AlCu6 (R-3, rhombohedral) | r2SCAN | Vzz(Cu): 1.43 ×10²¹ V/m² | η of the EFG at Cu: 0.70 | absolute value of eQV_zz/h at the copper nucleus: 7.61 MHz | position of the highest-frequency peak in the copper NQR spectrum: 4.11 MHz | Vzz(Al): -0.20 ×10²¹ V/m² | η of the EFG at Al: 0.00
VNi4Ge (C2/m) | r2SCAN | Vzz(V): -2.42 ×10²¹ V/m² | η of the EFG at V: 0.27 | absolute value of eQV_zz/h at the vanadium nucleus: 3.04 MHz | position of the highest-frequency peak in the vanadium NQR spectrum: 0.648 MHz | Vzz(Ge): -5.85 ×10²¹ V/m² | η of the EFG at Ge: 0.10
Ga12Pt6Ca (R-3m, rhombohedral) | r2SCAN | Vzz(Ca): -2.47 ×10²¹ V/m² | η of the EFG at Ca: 0.00 | absolute value of eQV_zz/h at the calcium nucleus: 2.44 MHz | position of the highest-frequency peak in the calcium NQR spectrum: 0.523 MHz
Sc6AsS5 (C2/m, monoclinic) | r2SCAN | Vzz(As): 0.27 ×10²¹ V/m² | η of the EFG at As: 0.25 | absolute value of eQV_zz/h at the arsenic nucleus: 2.01 MHz | position of the highest-frequency peak in the arsenic NQR spectrum: 1.01 MHz
Sc6As2S (C2/m, monoclinic) | r2SCAN | Vzz(As): -5.55 ×10²¹ V/m² | η of the EFG at As: 0.39 | absolute value of eQV_zz/h at the arsenic nucleus: 41.7 MHz | position of the highest-frequency peak in the arsenic NQR spectrum: 21.4 MHz | Vzz(S): -1.74 ×10²¹ V/m² | η of the EFG at S: 0.49
Zn4Cu5Ti (P4/mmm, tetragonal) | r2SCAN | Vzz(Ti): 1.88 ×10²¹ V/m² | η of the EFG at Ti: 0.00 | absolute value of eQV_zz/h at the titanium nucleus: 11.2 MHz | position of the highest-frequency peak in the titanium NQR spectrum: 2.40 MHz
CoLaCa (C2/m, monoclinic) | r²SCAN+rVV10 | Vzz(Ca): -2.65 ×10²¹ V/m² | η of the EFG at Ca: 0.03 | absolute value of eQV_zz/h at the calcium nucleus: 2.61 MHz | position of the highest-frequency peak in the calcium NQR spectrum: 0.559 MHz | Vzz(La): 8.30 ×10²¹ V/m² | η of the EFG at La: 0.64
AgSrLiGeS4 (I-4, tetragonal) | r2SCAN | Vzz(Li): 0.173 ×10²¹ V/m² | η of the EFG at Li: 0.00 | absolute value of eQV_zz/h at the lithium nucleus: 0.168 MHz | position of the highest-frequency peak in the lithium NQR spectrum: 0.084 MHz | Vzz(Ag): 13.7 ×10²¹ V/m² | η of the EFG at Ag: 0.00